Calculated properties

r2SCAN ΔSCF on r2SCAN+rVV10 geometries run on hydroxylated monoclinic HfO2(-111) surface (2.3 terminal OH/nm², 2.3 bridging OH/nm²), surface Hf atom (bonded to 7 O, and to F of the adsorbate; 1.9 Å below the adsorbate-free surface's top heavy atom) beside intact adsorbed MoF6, adsorbed at an areal density of 0.76/nm² (remark: its lab check passed, but had no case like this; partly dissociated, with a bond stretched by over 18%; its calibration, in a metal, may not carry over; less sure for a transition metal in a compound) finished: Hf 4f7/2 binding energy (referenced to the vacuum level of the adsorbate-free surface, calibrated to one measured line) = 21.75 eV